Calculated properties

LDA run on Y3Sc2InN6 (space group C2/m), (100) surface, 15.0 Å film finished: ionization energy = 3.50 eV
r²SCAN+D3(BJ) run on Ga3In3Se4Te2 (space group #8), nanosheet, 2-layer stack (remark: doubtful) finished: ionization energy = 5.46 eV
r²SCAN+D3(BJ) run on ordered HfS1.5Te0.5 (space group #6), nanosheet, 1L finished: ionization energy = 5.19 eV
LDA run on quicklime (space group #194), (10-10) surface, 10.3 Å thick finished: ionization energy = 4.31 eV
vdW-DF3-opt1 run on Ca4O3F2 (space group C2/m), (110) surface, 12.6 Å film finished: ionization energy = 4.26 eV
PBEsol run on Cd3STe2 (space group #44), (010) surface, 13.3 Å thick finished: ionization energy = 5.30 eV
LDA run on thallium hexafluoroantimonate (space group #12), (100) surface, 15.3 Å thick finished: ionization energy = 8.94 eV
HSE06 run on AgV2O6 (space group #2), (100) surface, 13.8 Å thick (remark: doubtful) finished: ionization energy = 7.76 eV
PBEsol run on HfTeH2 (space group #160), (11-20) surface, 7.1 Å thick finished: ionization energy = 4.84 eV
TASK run on ordered Cd0.5Hg0.5S (space group #33), (100) surface, 3.6 Å thick finished: ionization energy = 5.63 eV
r2SCAN run on ordered CdS0.5Se0.5 (space group #122), (110) surface, 8.4 Å thick finished: ionization energy = 6.13 eV
HSE06 run on HgGe2S2 (space group #166), (11-20) surface, 5.4 Å thick finished: ionization energy = 5.32 eV
LDA run on ZnMg2O3 (space group #40), (010) surface, 7.9 Å thick finished: ionization energy = 6.07 eV
HSE06 run on CaLiAs (space group #62), (001) surface, 7.8 Å thick finished: ionization energy = 2.97 eV
vdW-DF3-opt2 run on SrO4Cl2 (space group #68), nanosheet, 1L finished: ionization energy = 4.90 eV
BEEF-vdW run on indium(III) bromide (space group #12), nanosheet, 3-layer stack finished: ionization energy = 7.58 eV
HSE06 run on CaCs2ClI3 (space group #71), (010) surface, 6.0 Å thick finished: ionization energy = 6.46 eV
HSE12s run on Ag2RuBr6, neutral Ru vacancy in a sheet, 36-atom cell (remark: doubtful) finished: ionization energy = 6.87 eV
HSEsol run on Tl3Cs2Cl5 (space group #12), (010) surface, 6.8 Å thick finished: ionization energy = 5.34 eV
HSE06 run on AuSrAs (space group #109), (110) surface, 12.4 Å thick (remark: doubtful: this k-mesh is coarse for a metal) finished: ionization energy = 3.92 eV
HSE06 run on ZrIn2Se3 (space group #11), nanosheet, 1L finished: ionization energy = 4.41 eV
r²SCAN+rVV10 run on PdBaO3 (space group #186), (11-20) surface, 11.3 Å thick finished: ionization energy = 5.00 eV
HSE06 run on Al2BaSi2 (space group #139), (101) surface, 4.0 Å thick finished: ionization energy = 4.82 eV
optB86b-vdW run on Cd2P3I (space group #15), (010) surface, 13.9 Å thick finished: ionization energy = 4.68 eV